Simulation summary

TiSi2 (space group Fddd), randomly placed Si vacancies, 2.9 per 100 lattice sites, or 4% of the Si sites
functional: LDA on PBEsol geometries
g(EF), electronic density of states per atom at the Fermi level: 0.46 states/(eV atom)

Al3Sc (space group Pm-3m), free-standing 2.36 nm thick (111) film, 10 atomic layers
functional: PBEsol on rescaled r2SCAN geometries
g(EF), electronic density of states per atom at the Fermi level: 0.386 states/(eV atom)

RhSi (rhodium monosilicide) (space group P213, No. 198), random substitution of rhodium by silicon, 12% of Rh sites, equivalent to 6.2 per 100 total lattice sites
functional: LDA on PBEsol geometries
remark: the lattice partly rebuilt itself on relaxing; a cell changed shape, which a film might not allow; not fully relaxed
g(EF), electronic density of states per atom at the Fermi level: 0.32 states/(eV atom)

ZrN (zirconium(III) nitride) (space group Fm-3m, No. 225), freestanding 0.46-nm-thick (100)-oriented thin film, 2-layer slab
functional: PBEsol + non-self-consistent spin-orbit coupling on rescaled r2SCAN geometries
g(EF), electronic density of states per atom at the Fermi level: 0.490 states/(eV atom)

RuAl (ruthenium monoaluminide) (space group Pm-3m, No. 221), random substitution of aluminum by ruthenium, 6% of Al sites, equivalent to 2.8 per 100 total lattice sites
functional: r2SCAN on PBEsol geometries
remark: run without spin, though such a defect may be magnetic
g(EF), electronic density of states per atom at the Fermi level: 0.86 states/(eV atom)

NiSi (space group Pnma), randomly placed Ni vacancies, 12.0 per 100 lattice sites, or 24% of the Ni sites
functional: LDA on PBEsol geometries
remark: a cell changed shape, which a film might not allow
g(EF), electronic density of states per atom at the Fermi level: 0.30 states/(eV atom)

Mo (space group Im-3m), free-standing 1.69 nm diameter [100] nanowire, 45 atoms per repeat
functional: DFT (r2SCAN)
g(EF), electronic density of states per atom at the Fermi level: 0.887 states/(eV atom)

ScAl (space group Pm-3m, No. 221), anti-site disordering, long-range atomic order 0.75, ordered limit 1, random limit 0
functional: LDA on PBEsol geometries
remark: run without spin, though such a defect may be magnetic
g(EF), electronic density of states per atom at the Fermi level: 0.79 states/(eV atom)
total energy per atom referenced to the perfect lattice: 0.098 eV/atom